| Crystal | Case | Functional | Remark | Nearest O neighbour distance from the Mn solute [angstrom] | Nearest Si neighbour distance from the Mn solute [angstrom] | Nearest Co neighbour distance from the Mn solute [angstrom] | Bader charge of the manganese solute [e] | Atomic magnetic moment of the Mn solute, Hirshfeld partitioning [μ_B] | Atomic volume of the Mn solute (Voronoi) [Å³] |
|---|---|---|---|---|---|---|---|---|---|
| Mn in place of Co at the B20 CoSi(001) ∥ O-terminated α-quartz SiO₂(0001) coincidence interface | most stable site, one solute atom per 1.54 nm², matched at 8:7 surface cells, rotated by 0°, SiO2 strained by 2.9% and 1.8% | r2SCAN | an idealized interface, with no sites tried inside the SiO2; the partner has distorted; r2SCAN probably overstates its magnetism; the host has moments that may be an artifact; the interface was relaxed in a higher electronic state | 2.12 | 2.50 | 2.66 | 0.86 | 3.76 | 15.6 |